DFT results

Q: What does r2SCAN on HSE06 geometries give for a niobium–yttrium defect pair (Nb_{Hf}–Y_{Hf}) in monoclinic hafnium(IV) oxide (P2_1/c) (charge +1, spin 1/2, about C1 symmetry, nucleus: Hf with 7 O at 2.06 to 2.18 Å, 2.16 Å from the atom with the most spin)?
A: The ∫(ρ↑ − ρ↓) dV over the atom's Voronoi cell is -0.015 electrons.